When a 6-atom Pt cluster on bare RuAl(110) (unreacted with the surface) is calculated with GGA-PBEsol (remark: the same calculation in r2SCAN+rVV10 missed its lab check; a larger cell may hold a lower, longer shape), the energy of the heaped or upright form relative to the flat-lying form is 1.06 eV.
We ran r²SCAN on a Mg interstitial (Mg<sub>i</sub>) in cubic NbC (space group Fm-3m) and found that its QTAIM atomic charge q(Mg) is 1.56 e, its Mg magnetic moment is 0 μB, its relaxation volume ΔV<sub>rel</sub> is 18.3 Å^3, its shortest magnesium-carbon distance is 2.01 Å and its shortest magnesium-niobium distance is 2.34 Å.
We ran LAK on r²SCAN geometries on W-substituted R3m InGaZnO<sub>4</sub> (Zn-site fraction 6.25%, dopant density 7.7×10²⁰ cm⁻³) (Ga and Zn on distinct layers, neutral supercell dopants, host r2SCAN lattice constants, 3m site symmetry, SOC neglected) (remark: not checked against measurements; one dopant per cell can't show mixed charge states) and found that its number of conduction-band electrons per donor is 2.
We ran r²SCAN on a vacancy–H defect pair (V<sub>Se</sub>–H<sub>i</sub>) in zinc-blende ZnSe (space group F-43m) (C2v-symmetric defect, net charge -1) (remark: the cell may be too small) and found that its ⟨d(H–Zn)⟩ (defect H, 2 neighbors, 64-site cell, 1 k-point) is 1.722 Å and its net μ<sub>spin</sub> is 0 μB.